According to PET-OMat-S (machine-learned potential), In5GaAs2Sb4 (space group P3m1) has a second-order elastic constant C<sub>44</sub> of 17.22 GPa, a Poisson's ratio (Voigt–Reuss–Hill average) of 0.293, a Vickers hardness predicted by an empirical model of 2.882 GPa, a polycrystalline longitudinal elastic wave velocity v<sub>l</sub> of 3.498 km/s, a speed of sound (shear waves, polycrystal) of 1.893 km/s and a Debye temperature (elastic) of 195.5 K.

According to HSE06, Li<sub>3</sub>YSc<sub>2</sub>S<sub>3</sub>Te<sub>3</sub> (space group P31m) (-0.8% biaxial strain in the (10-10) plane) has a c-axis lattice parameter of 6.835 Å, a mass density of 3.851 g cm⁻³, an average distance from each atom to its closest neighbor of 2.515 Å, a min. S–1NN distance of 2.365 Å, a longest S–X distance (X = first-shell neighbor) of 2.720 Å and a perpendicular strain ε<sub>⊥</sub> along the (10-10) normal of 0.492 %.